r²SCAN ΔSCF on r²SCAN+rVV10 geometries predicts that a Cl atom (in Cl3Ti; bonded to Ti, and to 2 Ru of the surface) of the adsorbed product of the step TiCl4 → TiCl3* + Cl* on pristine Ru(0001) (coverage 0.99 per nm²) (remark: not checked against measurements; the product may have lower forms) has a BE(Cl 2p3/2) + Φ(adsorbate-free surface) − BE(Cl 2p3/2, Cl bonded to Ti in TiCl4 gas) of -1.84 eV, a Cl 2p3/2 initial-state shift vs. Ti-bound Cl in TiCl4(g), adsorbate-free surface work function added of 0.77 eV and a final-state contribution to the Cl 2p3/2 core-level shift relative to Cl bonded to Ti in gas-phase TiCl4, with the work function of the adsorbate-free surface added of -2.61 eV. r²SCAN+rVV10//rev-vdW-DF2 gives atomic H adsorbed on Mo(110) precovered with 8.0 O per nm² (1.12 nm² cell) (remark: the same calculation in rev-vdW-DF2 missed its lab check on clean surfaces) a formation energy referenced to gas-phase H2 of -0.54 eV and a change in adsorption energy relative to the clean surface (positive = weaker binding) of 0.28 eV.